* scandium silver zirconium selenide ScAgZrSe4 (space group Imma), Te_Se center (next to 1 Ag, 2 Sc and 1 Zr), 1 out of 32: r²SCAN+rVV10 energy of substitution 0.90 eV
* zirconium vanadium selenide Zr2VSe6, Zr_V[0] center in a sheet, 36 atoms per supercell: HISS (remark: doubtful: the cells may be in different spin or electronic states, so their differences needn't come from the stated change) total spin moment m_s of the cell 4.095 μB, largest atomic spin magnetic moment 1.827 μB